Calculated properties

Task: estimate the transition-state theory on rev-vdW-DF2//r2SCAN+rVV10 result for the reaction [C4H9S]* + MoCl5 → Cl* + [C4H9S]MoCl4* at a full inhibitor layer of butanethiol (bound by BuSH → C4H9S* + ½ H2; 5.3 per nm²), less one molecule per cell, on tungsten (110) surface with an ordered (2×1) oxygen adlayer in three-fold hollows at half-monolayer coverage (supercell area 1.70 nm², p_gas = 10 Pa) (remark: not checked against measurements; each molecule is taken to wait as the bound ion; from a constrained structure, not a true saddle; the adsorbed precursor is ionized, so this holds only at about one per cell; the reference layer relaxed to a lower form; the top may be a constrained point on the way into the layer; with estimated vibrations).
Answer: Arrhenius activation energy for reaction from the adsorbed state (400 °C) 0.65 eV, decadic logarithm of the rate coefficient in s⁻¹ for reaction out of the adsorbed state at 400 °C 7.5 and log10 of the forward turnover frequency in s⁻¹ at 400 °C, neglecting the reverse reaction 3.8

Task: estimate the transition-state theory on rev-vdW-DF2//r2SCAN+rVV10 result for the reaction C5H9O2* + H2O → tBuCOOH + OH* at a full inhibitor layer of pivalic acid (bound by tBuCOOH → C5H9O2* + ½ H2; 3.8 per nm²) on clean Ru(0001) surface (supercell area 1.57 nm², p_gas = 10 Pa) (remark: r2SCAN+rVV10 missed its lab check on layers' densities and losses; with estimated vibrations).
Answer: Arrhenius activation energy for reaction from the adsorbed state (250 °C) 0.69 eV, decadic logarithm of the rate coefficient in s⁻¹ for reaction out of the adsorbed state at 250 °C 6.2, activation energy from the local Arrhenius slope for gaseous product desorption at 250 °C 0.81 eV, log10 of the rate coefficient for desorption of the gaseous product in s⁻¹ at 250 °C 11.7 and lg of the reactive collision probability at the surface at 250 °C -5.2

Task: estimate the transition-state theory on r2SCAN+rVV10 result for the reaction O-H* + MoO2Cl2 → O-MoO2Cl* + HCl at a full inhibitor layer of (dimethylamino)trimethylsilane (bound by SiMe3(NMe2) + H* → SiC3H9* + C2H7N; 3.1 per nm²), less one molecule per cell, on OH-covered m-HfO₂(-111) (terminal hydroxyls: 2.3 nm⁻², bridging hydroxyls: 2.3 nm⁻²) (supercell area 1.31 nm², p_gas = 10 Pa) (remark: not checked against measurements; a lower path may exist; from a constrained structure, not a true saddle; the reference layer relaxed to a lower form; the top may be a constrained point on the way into the layer; with estimated vibrations).
Answer: Arrhenius activation energy for reaction from the adsorbed state (400 °C) 1.94 eV, log10 of the prefactor of the reaction from the adsorbed state in s⁻¹ at 400 °C 12.8, decadic logarithm of the rate coefficient in s⁻¹ for reaction out of the adsorbed state at 400 °C -1.7, base-10 logarithm of the reverse rate coefficient in s⁻¹ at 400 °C 4.8 and lg of the reactive collision probability at the surface at 400 °C -4.3

Q: What does transition-state theory on optB88-vdW//r2SCAN+rVV10 give for the reaction Mo(NMe2)2(NMe2·H)* + H2 → MoH(NMe2)(NMe2·H)* + HNMe2 on amorphous Ta2O5 with 4.7 OH per nm², carrying the product of O-H* + Mo(NMe2)4 → O-Mo(NMe2)3* + HNMe2 (with further changes of bonds) (supercell area 1.27 nm², p_gas = 10 Pa) (remark: not checked against measurements; one patch of a glass that a learned potential made; the precursor's own reaction is doubtful; the slab has a lower form)?
A: The Arrhenius activation energy for reaction from the adsorbed state (250 °C) is 1.01 eV, the decadic logarithm of the rate coefficient in s⁻¹ for reaction out of the adsorbed state at 250 °C is 1.4, the base-10 logarithm of the reverse rate coefficient in s⁻¹ at 250 °C is 6.4, the activation energy from the local Arrhenius slope for gaseous product desorption at 250 °C is 0.71 eV, the log10 of the rate coefficient for desorption of the gaseous product in s⁻¹ at 250 °C is 10.6 and the lg of the reactive collision probability at the surface at 250 °C is -11.3.

Q: What does transition-state theory on optB88-vdW//r2SCAN+rVV10 give for the reaction Ru(EtCp)2 → C14H17Ru* + H* (by C-H scission; Ru(EtCp)2 = bis(ethylcyclopentadienyl)ruthenium) at a full inhibitor layer of butylsilane (bound by SiH3(nBu) → SiC4H11* + ½ H2; 6.1 per nm²) on clean Cu(111) surface (supercell area 1.48 nm², p_gas = 10 Pa) (remark: not checked against measurements; a surface atom is drawn up, over an unknown barrier; from a constrained structure, not a true saddle; with estimated vibrations)?
A: The Arrhenius activation energy for reaction from the adsorbed state (250 °C) is 4.59 eV, the decadic logarithm of the rate coefficient in s⁻¹ for reaction out of the adsorbed state at 250 °C is -30.4 and the lg of the reactive collision probability at the surface at 250 °C is -43.1.

Q: What does transition-state theory on rev-vdW-DF2//r2SCAN+rVV10 give for the reaction MoCl5 → MoCl4* + Cl* at a full inhibitor layer of butanethiol (bound by BuSH → C4H9S* + H*; 4.4 per nm²), less one molecule per cell, on bare NiSi(010), in the setting Pnma, whose b is the shortest axis (1.13 nm² cell, gas at 10 Pa) (remark: not checked against measurements; an unconfirmed saddle; the reference layer relaxed to a lower form; the slab has a lower form; with estimated vibrations)?
A: The Arrhenius activation energy for reaction from the adsorbed state (400 °C) is 0.25 eV, the decadic logarithm of the rate coefficient in s⁻¹ for reaction out of the adsorbed state at 400 °C is 11.3, the base-10 logarithm of the reverse rate coefficient in s⁻¹ at 400 °C is 12.5 and the log10 of the forward turnover frequency in s⁻¹ at 400 °C, neglecting the reverse reaction is 4.1.

Task: estimate the transition-state theory on r2SCAN+rVV10 result for the reaction MoCl5 → MoCl4* + Cl* at a full inhibitor layer of 3-hexyne (bound by hexyne → C6H9* + ½ H2; 3.2 per nm²) on pristine cubic TaN(100), distorted (supercell area 1.54 nm², p_gas = 10 Pa) (remark: not checked against measurements; each molecule is taken to wait as the bound ion; from a constrained structure, not a true saddle; the adsorbed precursor is ionized, so this holds only at about one per cell; the ideal slab's distortion is peculiar to this cell; the inhibitors move aside, over an unknown barrier; the top may be a constrained point on the way into the layer; with estimated vibrations).
Answer: Arrhenius activation energy for reaction from the adsorbed state (400 °C) 1.51 eV, log10 of the prefactor of the reaction from the adsorbed state in s⁻¹ at 400 °C 10.4, decadic logarithm of the rate coefficient in s⁻¹ for reaction out of the adsorbed state at 400 °C -0.8 and log10 of the forward turnover frequency in s⁻¹ at 400 °C, neglecting the reverse reaction -1.3

Task: estimate the transition-state theory on r2SCAN+rVV10 result for the reaction F* + HfCl4 → Cl* + HfFCl3 at a full inhibitor layer of aniline (bound by aniline → aniline*; 0.9 per nm²) on a-Al₂O₃ surface covered with fluorine at 7.2 atoms/nm² (supercell area 1.11 nm², p_gas = 10 Pa) (remark: not checked against measurements; one patch of a glass that a learned potential made; the slab has a lower form; with estimated vibrations).
Answer: Arrhenius activation energy for reaction from the adsorbed state (250 °C) 0.27 eV, log10 of the prefactor of the reaction from the adsorbed state in s⁻¹ at 250 °C 13.1, decadic logarithm of the rate coefficient in s⁻¹ for reaction out of the adsorbed state at 250 °C 10.5 and lg of the reactive collision probability at the surface at 250 °C -0.1